Simulation summary

crystal  symmetry  system  method  result  measured
Cl5 Cu1 Te1  P4/n  -  r²SCAN+U+rVV10  G 10 GPa; Young's modulus E 25 GPa  -
half-Heusler HfNiSi  -  temperature: 300  DFT (r2SCAN)  maximum directional lattice thermal conductivity at 300 K from the Boltzmann transport equation with r2SCAN 29.94 W m⁻¹ K⁻¹; average LTC at 300 K excluding isotope scattering, from r2SCAN Boltzmann transport calculations 30.40 W m⁻¹ K⁻¹; four-phonon contribution to the total scattering rate of heat-carrying phonons at 300 K (BTE, r2SCAN) 3.6 %; κ-weighted median phonon MFP (r2SCAN, BTE, 300 K) 462.3 nm; lattice thermal conductivity κ$_{a}$ at 300 K from r2SCAN BTE calculations 29.94 W m⁻¹ K⁻¹; lattice thermal conductivity along the b axis at 300 K (BTE, r2SCAN) 29.94 W m⁻¹ K⁻¹  -
Au6 Mg1 Y2  I4/mmm  -  DFT (r2SCAN)  RMS Fermi velocity v$_{F}$,rms 7.81 10⁵ m/s; ħω_p,a 5.17 eV; ω$_{p}$ (E ∥ b) 5.17 eV; ω$_{p}$,c 4.92 eV  -
Zn(NO3)2  R-3  -  r²SCAN+rVV10  magnetic moment per atom 0.0 μ_B/atom  -
Bi3PdGe2Sb3O18  P312  -  r²SCAN+rVV10 with the gap of HSE06, with independent particles  film k at 193 nm 1.14; optical constant n of the film at a wavelength of 193 nm 2.28  -
B2 F7 N1 O1  P1  -  the Bethe-Salpeter equation for an X-ray absorption spectrum (on r²SCAN's bands)  X-ray absorption cross section at the first maximum of the oxygen K edge from the Bethe–Salpeter equation 10.12 Mb  -
Fe4 Sb12 Th1  Im-3  -  DD-r²SCANH with spin-orbit coupling  theoretical E$_{g}$ 0.7 eV  -
Be1 Hg2 Te3  Cc  -  r²SCAN+rVV10  magnetic moment per atom 0.0 μ_B/atom  -
magnesium sulphide  P4$_{2}$/mnm  -  hybrid DFT (HSE06)  theoretical E$_{g}$ 4.5 eV  -
H1 Re3  Immm  -  rev-vdW-DF2  average volume per atom 12 A^3/atom  -
zinc-blende gallium antimonide  -  -  HSE06, on the structure from r²SCAN+rVV10  ion-clamped dielectric constant from the HSE06 hybrid functional 13.71  electronic permittivity = 14.4 (cubic)
silicon carbide  P-3m1  (01-13)-oriented surface  DFT (r2SCAN)  WF 5.3 eV  SiC (4H, P63mc): work function = 4.5 eV
Ge3 Mg1 Te4  R3m  temperature: 300  r²SCAN+rVV10  maximum directional lattice thermal conductivity at 300 K from the Boltzmann transport equation with r2SCAN 2.75 W m⁻¹ K⁻¹; average LTC at 300 K excluding isotope scattering, from r2SCAN Boltzmann transport calculations 2.64 W m⁻¹ K⁻¹; four-phonon contribution to the total scattering rate of heat-carrying phonons at 300 K (BTE, r2SCAN) 14.8 %; κ-weighted median phonon MFP (r2SCAN, BTE, 300 K) 9.1 nm; lattice thermal conductivity κ$_{a}$ at 300 K from r2SCAN BTE calculations 2.75 W m⁻¹ K⁻¹; lattice thermal conductivity along the b axis at 300 K (BTE, r2SCAN) 2.75 W m⁻¹ K⁻¹  -
Cl6 K1 V1  R-3  (11-20)-oriented surface  r²SCAN+rVV10  ionization potential (IP) 7.6 eV  -
B1 scandium monosulfide  -  -  DFT (r2SCAN)  r2SCAN pairing gap variation over the Fermi surface, with spin-orbit correction if any 54 %; r2SCAN London penetration depth λ$_{L}$ in the clean limit, including any SOC correction 40 nm; coherence length ξ of the defect-free superconductor from r2SCAN, with any correction for spin-orbit interaction 62 nm; r2SCAN λ⟨ω²⟩ with spin-orbit correction where applied 327 meV²; logarithmic average phonon frequency ω$_{log}$ in r2SCAN, including any spin-orbit correction 16.0 meV  -
barium zinc oxysulfide  Cmcm  -  hybrid DFT (HSE06)  position of the strongest Raman peak (HSE06) 189 cm⁻¹; HSE06 differential Raman cross section per unit volume of the most intense peak above 50 cm⁻¹ 92.6 10⁻⁹ per cm and steradian; total Raman scattering efficiency above 50 cm⁻¹ (HSE06, LO modes excluded) 230.0 10⁻⁹ per cm and steradian; fraction of the total integrated Raman intensity in the strongest peak (HSE06) 40 %; ω$_{max}$(Γ) in HSE06 without LO-TO splitting 619 cm⁻¹  -
Bi2 Sb2 Sn1  P-3m1  (01-11)-oriented surface  DFT (r2SCAN)  specific surface energy 0.3 J/m2  -
Cu9Al3Ge  P63/m  -  DFT (r2SCAN)  average interband ε$_{2}$ from 800 to 2500 nm 33.4; average C$_{abs}$/V of a small sphere in water (λ = 700–1350 nm) 3.8 μm² per μm³; average C$_{abs}$/V of a small sphere in water (λ = 400–700 nm) 17.7 μm² per μm³  -
Ga3 Mo3 Se11 W1  P321  -  DD-r²SCANH with spin-orbit coupling  DD-r2SCANH minimum direct gap minus fundamental gap 0.13 eV  -
B1 N1 V3  Cmcm  -  DFT (r2SCAN)  bulk elastic modulus 247 GPa  -
Nb3 W1  Cmmm  (010)-oriented surface  DFT (r2SCAN)  specific surface energy 2.6 J/m2  -
Cu4 Ni1 Y1  P-6m2  spin-orbit: if heavy  phonons alone in r²SCAN, at 300 K  r2SCAN electron-phonon resistivity at 300 K, SOC-corrected where applicable 13.41 μΩ·cm; electron λ$_{mfp}$ (300 K, r2SCAN, any SOC correction applied) 9.6 nm  -
B1 Re6 W2  P-3m1  -  DFT (r2SCAN)  average volume per atom 14 A^3/atom  -
TaSi2P4  R3m  -  r²SCAN+rVV10  density ρ 4.45 g/cm3; energy relative to competing phases 61 meV per atom; atomization energy per atom 4.96 eV/atom; DOS at E$_{F}$ 0.20 per eV per atom  -
Ge3 O12 Si1 Sn2  Cmm2  (111)-oriented surface  DFT (r2SCAN)  specific surface energy 0.9 J/m2  -
Bi2 Nb3 Te5  I-43m  temperature: 600, bands: hse06, carriers: holes, doping: 19  perturbation theory (r²SCAN)  ε$_{inf}$ specified in the AMSET settings 24.8  -
As4 Ge1 Se8  F-43m  -  HSE06, with r²SCAN's spin-orbit correction  theoretical photodiode band gap 0.86 eV  -
Ga1 Na1 Sb4  Pnma  temperature: 600, bands: hse06, carriers: electrons, doping: 19  AMSET without the carriers' screening of phonons (r²SCAN's bands fitted to HSE06's, with spin-orbit coupling)  n-type Seebeck coefficient S (10¹⁹ cm⁻³, 600 K, AMSET) -345 μV/K; AMSET power factor at 600 K and optimal electron doping 28.3 μW/(cm K²); AMSET power factor at 600 K and optimal electron doping along the most favourable axis 41.2 μW/(cm K²); n-type power factor anisotropy at 600 K (AMSET, best-axis peak over worst-axis value at the same doping) 3.2; maximum n-type thermoelectric figure of merit at 600 K for an assumed κ$_{L}$ 0.79  -
Li2 O9 Ti4  P-3c1  -  hybrid DFT (HSE06)  average volume per atom 10 A^3/atom  -
Cu3 Ga1 In2 O6  P6$_{3}$/mcm  temperature: 300, grain: 50, mass of: Ga, mass: 114.8  Boltzmann equation in r²SCAN+U, with Ga's mass set to 114.8  average lattice thermal conductivity at 300 K (BTE, r2SCAN+U) with the atomic mass of one element changed 16.01 W m⁻¹ K⁻¹; maximum directional κ$_{lat}$ at T = 300 K from the phonon BTE with r²SCAN+U force constants and an artificial mass for one element 16.71 W m⁻¹ K⁻¹; lattice thermal conductivity along the least conductive direction at 300 K (BTE, r2SCAN+U, atomic mass of one element modified) 14.60 W m⁻¹ K⁻¹; ratio of highest to lowest directional lattice thermal conductivity at 300 K from the Boltzmann transport equation with r2SCAN+U and a modified atomic mass for one element 1.14; average isotopically pure lattice thermal conductivity at 300 K (BTE, r2SCAN+U, atomic mass of one element modified) 16.23 W m⁻¹ K⁻¹; mean relative phonon linewidth at 300 K (BTE, r2SCAN+U, one element's mass changed) 1.46 %  -
Ge1 Ni1 O3  R-3  (0001)-oriented surface  r²SCAN+U  ionization potential (IP) 5.8 eV  -
Al4 Mg1 P6 Si1  C222  temperature: 300  DFT (r2SCAN)  r2SCAN BTE lattice thermal conductivity along c at 300 K 52.12 W m⁻¹ K⁻¹  -